Computed values

PBE0-D3(BJ)/SMD//B3LYP-D4 predicts that the aqueous cleavage of the Sc-N bond of Sc(OH)F(H2O)-NHSc(OH)2(H2O) (a cluster model of ScN) by H2O2 (keeping its O-O bond) (3 further explicit waters, etchant at 1 mol/L, a path on which the metal first binds the new group) (remark: this method missed its lab check; the metal has fewer neighbors than in many solids, so may react far more easily than its film; the metal may hold too few waters; ωB97M-V's barriers on metals are below measured ones; forms with a further bridge, which can be much lower, were left out) has a Gibbs energy barrier at 25 °C (largest rise from the reactants or any minimum reached first, even off the path) of 45.6 kJ/mol and a log10 of the Eyring rate per bond in s⁻¹ (25 °C, 1 mol/L of etchant) of 4.8.
ωB97M-V/SMD//B3LYP-D4 predicts that the aqueous cleavage of the Si-Si bond of SiH(OSiH3)(SiH3)-SiH3 (a cluster model of silicon's native oxide) by water (helped by H3PO4) (3 further explicit waters, etchant at 1 mol/L, associative path) (remark: this method missed its lab check) has a Gibbs energy barrier at 25 °C (largest rise from the reactants or any minimum reached first) of 122.6 kJ/mol, a log10 of the Eyring rate per bond in s⁻¹ (25 °C, 1 mol/L of etchant) of -8.7 and a log10 of the second-order Eyring rate constant per bond in L mol⁻¹ s⁻¹ (25 °C, dilute limit) of -8.7.